Computed values

| crystal | symmetry | system | theory | remark | calculated E_gap [eV] | observed |
|---|---|---|---|---|---|---|
| YSc2Pd3 | P4/mmm, #123 | +1.6% biaxial strain in the (001) plane | TASK | - | 0.00 | - |
| NaLi2AcBi2 | P-3m1, #164 | - | PBEsol | - | 0.25 | - |
| Cu3AuS2 | R32, #155 | +3% uniaxial strain along [0001] | GW (G0W0@r2SCAN) | doubtful: the step to a band edge, which was taken from another method's bands, may not hold here | 1.56 | - |
| MgIn2Se4 | P-42m, #111 | - | HSE06+D3 | - | 2.10 | - |
| Pd2Ni3In2 | C2/m, #12 | +1.5% shear strain between [100] and [010] | vdW-DF-cx | - | 0.00 | - |
| WSn3S4Te4 | P-6m2, #187 | on the lattice of WMo3S4Te4 | HSE06+D3(BJ) | - | 0.00 | - |
| AgSe2O5 | C2/c, #15 | - | TM | - | 0.00 | - |
| Pd3NiAu2 | P4/mmm, #123 | no spin | r2SCAN | - | 0.00 | - |
| Pt3GeS4 | Pmm2 | on the lattice of Ni3GeS4 | N12 | - | 0.00 | - |
| Ti2Ag | I4/mmm, #139 | +1.5% uniaxial strain along [100] | WC | - | 0.00 | - |
| Hf4N2AsS | P-6m2, #187 | on the lattice of Hf4C2AsS | r2SCAN | - | 0.00 | - |
| CoNi4Ag3 | Cmm2, #35 | on the lattice of CoNi4Cu3 | PBEsol | - | 0.00 | - |
| D022 NbAl3 | - | -2% biaxial strain in the (110) plane | HSE06 | - | 0.00 | unstrained NbAl3 (tI8 (Al3Ti type), I4/mmm): band gap = 0 eV (a metal, no gap) |
| BaTaSbO6 | P312, #149 | - | DD-RSH-CAM | - | 5.99 | - |
| Ti3Ru | Immm, #71 | - | r2SCAN+SOC | - | 0.00 | - |
| Ru2CoAgAl6 | Amm2, #38 | - | r2SCAN | - | 0.00 | - |
| BaRhO6I | P312 | - | LAK | - | 2.31 | - |
| Mn2FeIn3 | P4/mmm, #123 | - | PBEsol | - | 0.00 | - |
| TiAu2 | I4/mmm, #139 | - | TM | - | 0.00 | - |
| MgIn2SiN4 | I-42m, #121 | - | mBJ | - | 2.35 | - |
| CsBrCl2 | P6_3/mmc, #194 | +2% biaxial strain in the (0001) plane | HSE06 | - | 4.03 | - |
| C5H3Cl2HgI2P | C2/c | - | HSE06+D3(BJ) | - | 2.89 | - |
| MnBSn | P2_1/m, #11 | - | HISS | doubtful | 0.99 | - |
| TaNbN2 | Imm2, #44 | -3% biaxial strain in the (001) plane, other dimensions held | PBEsol | doubtful: the gap is so narrow that the bands may be crossed or inverted | 0.14 | - |
| Pb2ZrTiN4 | P4mm, #99 | on the lattice of Ba2ZrTiN4 | r2SCAN | - | 0.73 | - |
| NbRu2Li | Fm-3m, #225 | on the lattice of NbRu2Zn | LDA | - | 0.00 | - |
| SrIn2O4 | C2/m, #12 | - | HSE06+D3(BJ) | - | 2.23 | SrIn2O4 (tunnel structure, Pnma): band gap = 3.6 eV |
| CdIn2SiO6 | R3, #146 | - | LDA | - | 1.26 | - |
| NaBa2O6At | Fm-3m | -3.6% uniaxial strain along [001], other dimensions held | TASK | - | 2.35 | - |
| WC | P6_3/mmc, #194 | - | r2SCAN | - | 0.00 | WC (P-6m2): band gap = 0 eV (a metal, no gap) |
| PdPtNi4B2 | Amm2, #38 | - | optB88-vdW | - | 0.00 | - |
| CeSeF | P4/nmm, #129 | - | PBEsol | - | 0.00 | - |